Calculated properties

Lu7Zr8N16 (R-3m), (0001) slab by PBEsol => E_surf 0.48 J/m^2
KPt3Ga2 (P6/mmm), (10-11) slab by r²SCAN => E_surf 1.16 J/m^2
TlAg15Mg8Ge8Se32 (P-4), (101) slab by r²SCAN => E_surf 0.39 J/m^2
AgMg3Pd(PO4)3 (C2/c), (010) slab by r2SCAN+rVV10 => E_surf 0.98 J/m^2
A15 Mo3Pt (Pm-3n), (110) slab by r²SCAN => E_surf 2.98 J/m^2
NaCaOF (P4/mmm), (110) slab by r²SCAN => E_surf 0.64 J/m^2
Sc14Sn3N13 (R-3m), (0001) slab by r2SCAN+rVV10 => E_surf 0.73 J/m^2
BeMo2N4 (P63/mmc), (11-22) slab by r²SCAN => E_surf 0.54 J/m^2
TlMg7Zn6Te7Se7 (R3), (11-20) slab by r²SCAN => E_surf 0.50 J/m^2
Mo2AlB2 (P4/mbm), (301) slab by r²SCAN => E_surf 2.99 J/m^2
CeNbRu2 (P4/mmm), (001) slab by r²SCAN => E_surf 1.15 J/m^2
Ta2NiRhB2 (Pmn21), (012) slab, no spin by r²SCAN => E_surf 3.03 J/m^2
Heusler Ir2MnAl, (331) slab by r²SCAN => E_surf 2.54 J/m^2
Ba7Bi2Te4 (P1), (02-1) slab by r2SCAN+rVV10 (remark: may be polar) => E_surf 0.57 J/m^2
CaCu3Co4O12 (Im-3), (301) surface by r²SCAN => E_surf 1.41 J/m^2
Ca3(PO4)2 (R-3), (01-18) surface by r²SCAN => E_surf 0.85 J/m^2
MgZrCo4 (F-43m), (210) surface by r²SCAN => E_surf 2.22 J/m^2
NaTiW3Si8N16 (P-6m2), (0001) slab by r²SCAN => E_surf 0.27 J/m^2
CsBiO2 (C2/c), (130) slab by r²SCAN => E_surf 0.22 J/m^2
NaGaO2 (sodium gallate) (Pnma), (001) slab by r2SCAN+rVV10 => E_surf 0.77 J/m^2
Sr2InPaO6 (P21/c), (11-2) slab by r²SCAN => E_surf 1.14 J/m^2
Ni3Ga3Ge2 (R3m), (10-17) slab, no spin by r²SCAN => E_surf 1.15 J/m^2
Zr2TaRe3 (R-3m), (11-23) slab by r²SCAN => E_surf 2.96 J/m^2
La3BiO3 (C2/m), (31-2) surface by r²SCAN => E_surf 0.62 J/m^2